Simulation summary

With BLYP, we obtain for ZnIn2Te4 (I-4) a calculated min. direct gap of 0.65 eV. When it is measured, the smallest direct gap is 1.87 eV (reflectivity).

Calculations on ZrCl4 (P2/c) with B3LYP (remark: it relaxed far from the starting structure) yield a calculated min. direct gap of 5.41 eV.

With HSE06+D3, we obtain for phenakite-type Li2BeF4 a calculated min. direct gap of 10.13 eV.

With rev-vdW-DF2, we obtain for AlCl3 (C2/m) a calculated min. direct gap of 5.09 eV.

Calculations on Ba3Tb2P4S16 (Pbcn) (on the r2SCAN structure) with r2SCAN0 (remark: 4f levels left out) yield a calculated min. direct gap of 4.34 eV.

Calculations on B1 KI with HSE06, corrected for spin-orbit coupling yield a calculated min. direct gap of 4.53 eV. In experiments on it, the band gap is 6.2 eV (B1 (NaCl-type)).

With PBE0, we obtain for chalcopyrite AgFeSe2 (I-42d) a calculated min. direct gap of 2.51 eV.

Calculations on γ-Si3N4 (Fd-3m) (at the r2SCAN geometry) with DD-RSH-CAM yield a calculated min. direct gap of 5.43 eV. In the lab, Si3N4 (Fd-3m) shows a band gap of 4.8 eV (c (cubic)).